NH-decorated O vacancy near the interface of orthorhombic HfO2(100) on an amorphous SiO2 layer, located 0.7 Å inside the orthorhombic HfO2 layer from interface 1 by HISS (remark: one site in one model; the passivant doesn't stay bonded at the defect; its depth differs with its charge; the same calculation in HSE06 missed its lab check) → ε(+4/+2) − E_VBM (orthorhombic HfO2) 2.61 eV, ε(+2/0) − E_VBM (orthorhombic HfO2) 2.99 eV